the Al vacancy on Al/Pt-terminated fluorite PtAl2(110) (bulk-truncated surface) was studied in PBEsol + transition-state theory with r²SCAN vibrations (remark: the same calculation in r2SCAN missed its lab check on pure metals' adatoms; this ideal face wouldn't be stable in equilibrium), where its log10 D of the defect itself, not weighted by its concentration, in cm²/s at 300 °C across [-110] equals -8.3, its log10 surface mass diffusivity δD [cm³/s], stoichiometric crystal, across [-110], 100 °C equals -34.8, its log10 surface mass diffusivity δD [cm³/s], stoichiometric crystal, across [-110], 300 °C equals -25.9 and its log10 surface mass diffusivity δD [cm³/s], stoichiometric crystal, across [-110], 400 °C equals -23.4. Within PBEsol + transition-state theory with r²SCAN vibrations, interstitial Si in W5Si3 (I4/mcm) (remark: the same calculation in r2SCAN missed its lab check on diffusion in compounds; the barrier is too low for transition-state theory) is found to have a base-10 logarithm of the c-axis defect diffusivity in cm²/s at 300 °C of -3.6.